First-principles data

- hydroxylated α-cristobalite SiO2(101) with 4.9 single silanols per nm², reaction O-WCl4* + H2O → O-WCl3(OH)* + HCl (co-reactant's ligand exchange; following O-H* + WCl5 → O-WCl4* + HCl; the grafted W is bonded to one O and one OH of the surface), slab model with a 1.63 nm² lateral cell: transition-state theory on r²SCAN+rVV10 (remark: this method missed its lab check on barriers; the products lie above the transition state; the saddle may be that of another motion) base-10 logarithm of the per-site rate (s⁻¹, per free site) of barrier crossing from the gas at 1 Torr and 400 °C 4.5, log10(k/s⁻¹) from the adsorbed state at 100 °C -0.4, log10(k/s⁻¹) from the adsorbed state at 200 °C 2.5, log10(k/s⁻¹) from the adsorbed state at 300 °C 4.3, log10(k/s⁻¹) from the adsorbed state at 400 °C 5.7
- H-covered Si(001)-2×1 with rebonded SB steps, reaction Si3H8(g) + H* → SiH3* + Si2H6(g) (exchange with a surface group; the molecule's Si atom gives one of its own H atoms to the leaving group, and takes the surface's) at a surface Si atom that is rebonded to a step, 4.73 nm² cell: transition-state theory on RPBE//r²SCAN+rVV10 (remark: not checked against measurements; a lower path may exist) base-10 logarithm of the per-site rate (s⁻¹, per free site) of barrier crossing from the gas at 1 Torr and 400 °C -14.3, base-10 logarithm of the per-site rate (s⁻¹, per free site) of barrier crossing from the gas at 1 Torr and 600 °C -10.7, base-10 logarithm of the per-site rate (s⁻¹, per free site) of barrier crossing from the gas at 1 Torr and 800 °C -8.4, base-10 logarithm of the per-site rate (s⁻¹, per free site) of barrier crossing from the gas at 1 Torr and 1000 °C -6.8